1. MgHfPt2Bi2 [No. 43], neutral Mg antisite on the Pt site (Mg_Pt), 24-atom host supercell: DFT-HSE06 calculated energy of the lowest unoccupied state relative to the highest occupied state 0.000 eV
2. FrCuO [Cmcm], (100) surface, 6.1 Å film: r2SCAN+D4 calculated direct gap Eg,dir 0.821 eV